First-principles data

[r2SCAN] MgIrP in P-62m: NN Ir–P separation = 2.44 Å, NN Mg–P separation = 2.65 Å
[r2SCAN shifted to the HSE06 gap] Ba(ClO4)2·3H2O in #176: long-wavelength refractive index = 1.58, ion-clamped dielectric constant = 2.50, refractive index at 589 nm = 1.59, birefringence Δn at long wavelengths = 0.001, Δn at 589 nm = 0.001, Abbe value = 77 [measured: refractive index 1.533 (hexagonal, single value)]
[r2SCAN] NaY2OsO6 in #14: splitting between the top valence band and the next same-spin band = 0.02 eV
[r2SCAN+rVV10] C16H20Fe4MoN4O20 in #121: mn* parallel to the (001) plane = 30 m_e, effective mass of electrons along the crystallographic c axis = 15 m_e
[r2SCAN+rVV10] C15H14ClN5O4 in #15: effective mass of holes at 6° to the a-axis = 11 m_e, hole effective mass at 6° from the normal to the ab plane = 35 m_e
[r2SCAN] SrCa4P8 in #12: energy spacing of the two uppermost valence bands = 0.23 eV
[r2SCAN] U3Fe2Si7 in Cmmm: magnitude of the spin contribution to the iron magnetic moment in the presence of SOC = 0.01 μ_B
[r2SCAN shifted to the HSE06 gap] Sr2GaTaO6 in I4/m: direct absorption onset at α = 1 μm⁻¹ = 5.89 eV, computed absorption threshold measured from the band-gap energy = 0.19 eV, direct absorption onset at α = 10 μm⁻¹ = 6.25 eV, α_direct at λ = 589 nm = 0.00 per μm, ideal PCE at 0.5 μm absorber thickness (direct transitions only) = 0.0 %
[r2SCAN] Ca3Ga2Ge4 in #12 (remark: metallic, and in good metals electrons carry most of the heat): B/G = 1.69, vl = 4.66 km s⁻¹, transverse speed of sound = 2.68 km s⁻¹, mean sound speed = 2.97 km s⁻¹, TD = 315 K, lower limit of lattice thermal conductivity = 0.71 W/mK
[r2SCAN] VZn3Ga3 in #166: bulk modulus K = 105 GPa
[r2SCAN] RaEuHfSnO6 in F-43m, 151Eu Mössbauer spectrum: δIS (Eu, rel. to EuF3) = -15.5 mm/s, quadrupole coupling eQV_zz at the Eu site = 0.00 mm/s
[r2SCAN+rVV10] C14H12O5 in #2: effective mass of electrons at an angle of 13° to [011] = 6.3 m_e, effective mass of electrons at an angle of 17° to [11−1] = 12 m_e, effective mass of electrons at an angle of 18° to [1−11] = 16 m_e